Calculated properties

A free-standing 0.59 nm diameter [111] nanowire of CoSi (space group P213) (20 atoms per repeat, as Co10Si10) was studied in DFT-r2SCAN, where its broken-bond fraction of the ideal bulk-truncated structure (bulk bonds ≤ 2.75 Å) equals 39 % and its ratio of undercoordinated to total atoms N<sub>uc</sub>/N<sub>tot</sub> for the ideal bulk truncation equals 90 %. A freestanding 0.43-nm-diameter nanowire oriented along the [110] direction of niobium arsenide (space group I4<sub>1</sub>md, #109) (modeled as a periodic Nb<sub>2</sub>As<sub>2</sub> cell of 4 atoms) was studied in DFT-r2SCAN, where its broken-bond fraction of the ideal bulk-truncated structure (bulk bonds ≤ 3.16 Å) equals 50 % and its ratio of undercoordinated to total atoms N<sub>uc</sub>/N<sub>tot</sub> for the ideal bulk truncation equals 100 %. Within DFT-r2SCAN, a freestanding 1.97-nm-diameter nanowire oriented along the [110] direction of nickel disilicide (space group Fm-3m, #225) (modeled as a periodic Ni<sub>30</sub>Si<sub>59</sub> cell of 89 atoms) is found to have a broken-bond fraction of the ideal bulk-truncated structure (bulk bonds ≤ 2.8 Å) of 12 % and a ratio of undercoordinated to total atoms N<sub>uc</sub>/N<sub>tot</sub> for the ideal bulk truncation of 42 %. Within DFT-r2SCAN, a freestanding 0.99-nm-diameter nanowire oriented along the [111] direction of niobium (space group Im-3m, #229) (12 atoms in one repeat length) is found to have a broken-bond fraction of the ideal bulk-truncated structure (bulk bonds ≤ 3.45 Å) of 29 % and a ratio of undercoordinated to total atoms N<sub>uc</sub>/N<sub>tot</sub> for the ideal bulk truncation of 75 %. A free-standing 0.62 nm diameter [100] nanowire of IrSi (space group Pnma) (12 atoms per repeat, as Ir6Si6) was studied in DFT-r2SCAN, where its broken-bond fraction of the ideal bulk-truncated structure (bulk bonds ≤ 2.89 Å) equals 33 % and its ratio of undercoordinated to total atoms N<sub>uc</sub>/N<sub>tot</sub> for the ideal bulk truncation equals 92 %. A freestanding 0.49-nm-diameter nanowire oriented along the [0001] direction of ruthenium (space group P6<sub>3</sub>/mmc, #194) (6 atoms in one repeat length) was studied in DFT-r2SCAN, where its broken-bond fraction of the ideal bulk-truncated structure (bulk bonds ≤ 3.17 Å) equals 50 % and its ratio of undercoordinated to total atoms N<sub>uc</sub>/N<sub>tot</sub> for the ideal bulk truncation equals 100 %. A freestanding 0.6-nm-diameter nanowire oriented along the [110] direction of tantalum arsenide (space group I4<sub>1</sub>md, #109) (modeled as a periodic Ta<sub>4</sub>As<sub>4</sub> cell of 8 atoms) was studied in DFT-r2SCAN, where its broken-bond fraction of the ideal bulk-truncated structure (bulk bonds ≤ 3.13 Å) equals 38 % and its ratio of undercoordinated to total atoms N<sub>uc</sub>/N<sub>tot</sub> for the ideal bulk truncation equals 100 %. A free-standing 1.84 nm diameter [100] nanowire of RhAl (space group Pm-3m) (60 atoms per repeat, as Al30Rh30) was studied in DFT-r2SCAN, where its broken-bond fraction of the ideal bulk-truncated structure (bulk bonds ≤ 3.09 Å) equals 14 % and its ratio of undercoordinated to total atoms N<sub>uc</sub>/N<sub>tot</sub> for the ideal bulk truncation equals 47 %. Within DFT-r2SCAN, a freestanding 0.98-nm-diameter nanowire oriented along the [111] direction of silver (space group Fm-3m, #225) (31 atoms in one repeat length) is found to have a broken-bond fraction of the ideal bulk-truncated structure (bulk bonds ≤ 3.48 Å) of 29 % and a ratio of undercoordinated to total atoms N<sub>uc</sub>/N<sub>tot</sub> for the ideal bulk truncation of 77 %. A freestanding 1.26-nm-diameter nanowire oriented along the [111] direction of cobalt aluminide (space group Pm-3m, #221) (modeled as a periodic Al<sub>27</sub>Co<sub>27</sub> cell of 54 atoms) was studied in DFT-PBEsol, where its broken-bond fraction of the ideal bulk-truncated structure (bulk bonds ≤ 2.93 Å) equals 19 % and its ratio of undercoordinated to total atoms N<sub>uc</sub>/N<sub>tot</sub> for the ideal bulk truncation equals 56 %. Within DFT-r2SCAN, a freestanding 0.57-nm-diameter nanowire oriented along the [111] direction of ruthenium aluminide (space group Pm-3m, #221) (modeled as a periodic Al<sub>5</sub>Ru<sub>5</sub> cell of 10 atoms) is found to have a broken-bond fraction of the ideal bulk-truncated structure (bulk bonds ≤ 3.1 Å) of 46 % and a ratio of undercoordinated to total atoms N<sub>uc</sub>/N<sub>tot</sub> for the ideal bulk truncation of 100 %. Within DFT-r2SCAN, a freestanding 0.57-nm-diameter nanowire oriented along the [111] direction of tantalum (space group Im-3m, #229) (4 atoms in one repeat length) is found to have a broken-bond fraction of the ideal bulk-truncated structure (bulk bonds ≤ 3.44 Å) of 50 % and a ratio of undercoordinated to total atoms N<sub>uc</sub>/N<sub>tot</sub> for the ideal bulk truncation of 100 %.